| crystal | symmetry | system | functional | remark | result |
|---|---|---|---|---|---|
| 2×1-reconstructed (100) face of germanium with one hydrogen atom chemisorbed on every dimer atom | - | band of the Ge-N stretch of N bonded to two C and Ge (mixed with the symmetric N-C stretch of CH3 bonded to N; one mode per cell) at the reacting site after the step Ge-H* + SiMe3(NMe2) → Ge-NMe2* + SiHMe3, A_cell = 1.3 nm² | rev-vdW-DF2 | the product may have lower forms | harmonic wavenumber 540 cm-1 |
| amorphous In-Zn-O with In:Zn = 1:3 | - | O atom (neighbours Zn at 1.92 Å (which has 4 O), Zn at 1.93 Å (4 O), In at 2.06 Å (5 O), Zn at 2.32 Å (4 O); 3.52 Å from the defect) at an O vacancy (charge +2; the missing O was bonded to 2 In and 1 Zn; nearest metals In at 2.4 Å, In at 2.4 Å, Zn at 2.7 Å, Zn at 3.0 Å and Zn at 3.4 Å), broadening of 1 eV, energy axis shifted so the ZnO peak matches experiment | r2SCAN with half a core hole | such values missed their lab check; a learned potential made the glass | onset energy of the oxygen K-edge NEXAFS spectrum at the 0.25 Mb level 531.52 eV; absorption-weighted mean photon energy ⟨E⟩ at the O K edge from 528 to 548 eV 538.74 eV; oxygen K-edge absorption peak energy (1st of 3 peaks) 534.4 eV; photon energy of O K-edge absorption peak 2 of 3 537.0 eV; O K-edge XAS peak energy E_peak (3rd of 3) 540.3 eV |
| interstitially dissolved H in the subsurface region of TiSi(210) terminated by Si and Ti | - | axes b < c < a, 1.0 H atoms/nm², most stable site up to 2.15 Å deep | rev-vdW-DF2 | - | signed vertical distance of H above the clean slab's top atoms -1.73 Å; shortest H–Ti distance 1.91 Å; Bader effective charge of H -0.55 e |
| reaction Al(CH3)2Cl* → Al(CH3)Cl* + CH3* on Al/Sc-terminated Al3Sc(111) precovered with 2.5 Me-amd per nm² | - | 2.03 nm² cell, Me-amd: N,N'-dimethylacetamidinate | harmonic transition-state theory on RPBE//rev-vdW-DF2 | the layer rearranges into a higher form than its reference, and a lower one may exist; may be too fast, as any rise to the separated fragments isn't counted; the reactant is unbound in this method, so this means little | log10 kf(200 °C) in s⁻¹ 1.3; log10 kf(300 °C) in s⁻¹ 3.2; log10 kf(400 °C) in s⁻¹ 4.5 |
| near-interface Si dangling bond with three Si back-bonds at SiO2/Si(001) | - | 0.7 Å into the Si from interface 2, total charge -1, reaction: Si-H + H in a bond of the channel → bare Si + H2 | HISS + transition-state theory with a kT/h prefactor | one path at one site in one model; the bonds that change differ from those named; the same calculation in HSE06 missed its lab check | base-10 logarithm of the zero-point-corrected forward rate in s⁻¹ at 125 °C 1.2; base-10 logarithm of the zero-point-corrected forward rate in s⁻¹ at 400 °C 6.2; log10(k_rev/s⁻¹) with zero-point energy correction at 125 °C -1.1; log10(k_rev/s⁻¹) with zero-point energy correction at 400 °C 4.9 |
| amorphous In-Ga-Zn-O (In:Ga:Zn = 1:3:2) | - | O atom (bonded to 1 In, 2 Ga and 1 Zn; to 2 Ga and 1 Zn without the defect; 2.68 Å from the defect) at an O vacancy holding two H (charge +2; as one H on metal and a hydroxyl; the missing O was bonded to 2 Ga and 2 Zn; nearest metals Zn at 1.5 Å, Ga at 1.9 Å, Zn at 2.2 Å, Ga at 2.3 Å and Ga at 3.3 Å) | r²SCAN | not checked against measurements; a learned potential made the glass; without the cell's charged background, about 0.2 eV higher per unit of positive charge; with the core hole its sign may differ | O 1s binding energy shift without final-state effects, relative to the O average in the defect-free film 0.34 eV; O 1s binding energy shift in the initial-state approximation, relative to the same atom without the defect 0.17 eV |
| β-Ga2O3 | - | Se_O, charge +3, spin 1/2, on the O site with 3 Ga at a mean 1.91 Å, about C1 symmetry, nucleus: Ga with 5 O at 1.88 to 2.02 Å and 1 Se at 2.89 Å, 2.89 Å from the atom with the most spin | DD-PBE0 on HSE06 geometries | this charge is never the stable one; the isotropic part lacks core polarization | Fermi contact term for ⁶⁹Ga -17.5 MHz; ⁶⁹Ga anisotropic hyperfine parameter b (A∥ = a + 2b) 1.14 MHz |
| pre-reactive complex for the protonolysis reaction Hf(CH3O)2(OH)2 + H2O → Hf(CH3O)(OH)3 + CH3OH in the gas phase | - | in the singlet electronic state | ωB97M-V//ωB97X-D3(BJ) | not checked against measurements | H − H(separated reactants) at 298 K -51.0 kJ mol⁻¹ |
| isolated Co adatom on Cu(111) with 0.25 ML of Co substituted into the surface layer | - | - | GGA-PBEsol | the added element's arrangement is assumed | place-exchange energy with a surface atom -0.453 eV |
| a-InGaZnO4 with OH coverage of 6.9 nm⁻² | - | N atom (in C4H13N2OTi; bonded to 2 C and Ti) of the adsorbed product of the step O-Ti(NMe2)3* + H2O → O-Ti(NMe2)2(OH)* + HNMe2 (earlier: Ti(NMe2)4 binds at O-H and loses NMe2 as HNMe2), adsorbed at an areal density of 0.86/nm² | PBEsol ΔSCF on r2SCAN+rVV10 geometries | its lab check passed, but had no case like this; one small patch, and a learned potential made the glass; the surface is metastable, as it has a lower form; the product may have lower forms | BE(N 1s) relative to E_vac of the surface prior to adsorption (single-line experimental calibration) 402.82 eV |
| a shorted capacitor of polar (Pca21) Hf0.5Zr0.5O2 (111) between Ru(0001) electrodes | - | 6 cation planes thick, ordered alloy, hcp Ru strained to fit the film, abrupt single-domain model, polarization counted from cubic fluorite, with Nb in place of the metal of the electrode's first plane at its top interface, polarized toward the top interface | r2SCAN+rVV10 | not checked against measurements; the film became distorted at an interface | out-of-plane internal field E_int in the film (positive if parallel to the polarization) -3.7 MV/cm |
| vitreous La2Hf2O7 | - | reaction La-O + HF → La-F + H-O of one molecule with one La-O bond, single site chosen for a low-energy product: bond length 2.28 Å, La under attack bound to 7 O, departing O bound to 3 La with angles of 91° and 147° to that bond | rev-vdW-DF2 on r2SCAN+rVV10 geometries | the same calculation in r2SCAN+rVV10 missed its lab check on reaction energies; a learned potential made the glass; other bonds change too; the search is unsure in glasses with a metal; the molecule falls apart with no barrier | reaction energy relative to the gas-phase molecule and the pristine glass (negative = exothermic) -1.93 eV |
| (2×1) dimer reconstruction of silicon (100) bearing one chemisorbed hydrogen atom on each dimer atom | - | reaction Si-H* + Zr(NEtMe)4 → Si-Zr(NEtMe)3* + HNEtMe (ligand exchange on a hydrogen-ended surface), lateral cell size 1.18 nm² | HSE06-D3(BJ)//r2SCAN+rVV10 with a ωB97M-V cluster correction | not checked against measurements; the saddle covers only part of the step | overall barrier height including desorption, max(Ej − Ei) over all states i and later states j 0.73 eV |
| amorphous In-Zn-O with In:Zn = 1:5 | - | Zn atom (bonded to 4 O at 1.94 to 2.03 Å), undefected host, quenched structure no. 3 | HSE06 on r2SCAN geometries | such values missed their lab check; a learned potential made the glass | electric quadrupole interaction constant C_Q(⁶⁷Zn) 11.1 MHz |
| ZrSi2 | Cmcm, #63 | Bi dissolved, chemical potentials bounded by the elemental phases or spontaneous vacancy formation, competing compounds not considered | RPBE on r2SCAN geometries | the same calculation in r2SCAN missed its lab check | equilibrium activation energy for diffusion by the Si vacancy mechanism, relative to its most stable site (Zr-rich limit) 0.55 eV; equilibrium activation energy for diffusion by the Si vacancy mechanism, relative to its most stable site (Si-rich limit) 1.38 eV |
| the gas-phase dissociative ionization e⁻ + Re(NMe2) → Re + NMe2⁺ (rearranged) + 2 e⁻ | - | - | PBE0-D3(BJ)//ωB97X-D3(BJ) | not checked against measurements | thermochemical threshold Eth(0 K) 8.19 eV |